According to DFT-PBEsol, Nb substituting for Ti in Ti6Pt7Al16 (space group Fm-3m) (1 in 6) has a substitution energy of 0.42 eV.